First-principles data

Bi3AsS3 in P2_1/m; r2SCAN+rVV10 and r2SCAN; average electronic permittivity εel: 24.09
Ce(IO3)4 in P42/n; r2SCAN and r2SCAN+rVV10; electronic part of the relative permittivity (εel): 4.78; ionic part of the relative permittivity: 8.74; refractive index: 2.19; birefringence: 0.184; sub-gap reflectivity R: 0.139; electronic part of the polarisability (αel): 33.9 Å³ per formula unit
IOF3 in P2_12_12_1; r2SCAN; powder d_eff: 0.29 pm/V; max. d_SHG (all polarizations parallel): 0.39 pm/V; Miller δ: 0.038 pm/V
Cu2HgSiSe3S in Cm; r2SCAN with spin–orbit coupling (remark: The undoped crystal's own electrons and holes change the coefficient by 10 μV/K or more up to 10¹⁹ per cm³ at 600 K and up to 10²⁰ at 900 K, and the second set's often at heavier doping and lower temperature too. Those values, of which some even have their sign reversed, hang on the gap, and on giving electrons and holes the same relaxation time. r2SCAN usually makes a gap too narrow. HSE06 gives these bands a gap of 1.05 eV); Seebeck coeff. (intrinsic, 3rd most conductive direction, 300 K): -529 μV K⁻¹; Seebeck coeff. (intrinsic, 3rd most conductive direction, 600 K): -235 μV K⁻¹; Seebeck coeff. (intrinsic, 3rd most conductive direction, 900 K): -139 μV K⁻¹
AgBiTeSe in P6_3mc; r2SCAN and r2SCAN+rVV10; max. polar LO freq.: 189 1/cm
WMoO6 in Amm2; HSE06; electronic part of the relative permittivity (εel): 4.70; refractive index: 2.17; birefringence: 0.360; sub-gap reflectivity R: 0.136; electronic part of the polarisability (αel): 14.9 Å³ per formula unit
TaN in P-62m; r2SCAN with spin–orbit coupling (remark: The undoped crystal's own electrons and holes change the coefficient by 10 μV/K or more up to 10²⁰ per cm³ at 300 K, up to 10²¹ at 600 K and up to 10²¹ at 900 K, and the second set's often at heavier doping and lower temperature too. Those values, of which some even have their sign reversed, hang on the overlap, and on giving electrons and holes the same relaxation time. r2SCAN can close a real gap. HSE06 gives these bands no gap); undoped conductivity σ along lattice vector a divided by scattering time τ at 300 K: 210 ×10¹⁸ per Ω m s; undoped conductivity σ along lattice vector a divided by scattering time τ at 600 K: 210 ×10¹⁸ per Ω m s; undoped conductivity σ along lattice vector a divided by scattering time τ at 900 K: 210 ×10¹⁸ per Ω m s; undoped conductivity σ along lattice vector c divided by scattering time τ at 300 K: 210 ×10¹⁸ per Ω m s; undoped conductivity σ along lattice vector c divided by scattering time τ at 600 K: 210 ×10¹⁸ per Ω m s; undoped conductivity σ along lattice vector c divided by scattering time τ at 900 K: 210 ×10¹⁸ per Ω m s
ZnSe2O5 in Pbcn, absolute temperature 300 K; r2SCAN; lattice thermal conductivity along the a axis: 2.3 W/m·K; phonon thermal conductivity along b: 1.6 W/m·K; LTC along the c-axis: 2.1 W/m·K